DFT results

Within r2SCAN on r2SCAN+rVV10 geometries, a Ru atom (bonded to 8 C) of intact adsorbed RuCpEt(CO)2 on monoclinic HfO2(-111) hydroxylated to 2.3 bridged and 2.3 terminal OH groups/nm² (surface coverage 0.76 nm⁻²) is found to have a Bader charge of Ru (ground state) of 0.78 e, a Bader charge of Ru (with the core hole, counting its charge) of 0.42 e and an adsorbate's gain of Bader electrons with the core hole (which overstates the charge transfer) of 0.10.
Within DFT-r2SCAN, vacancy-mediated migration of Ru in titanium disilicide (No. 63) (substituting for Ti, with an Ti vacancy partner, cell setting a < c < b) is found to have a Bader charge of Ru (at the transition state) of -1.31 e, a magnetic moment of Ru (at the transition state) of 0 μB, a relaxation volume (at the transition state) of 11.9 Å³, a shortest Ru-Si distance (at the transition state) of 2.26 Å and a shortest Ru-Ti distance (at the transition state) of 2.90 Å.